Simulation summary

Crystal & Functional & Energy per unit interface area [J m⁻²] \\
\hline
Ni3Ge/AlGaN2(0001) Schottky junction & r2SCAN meta-GGA & 1.78 \\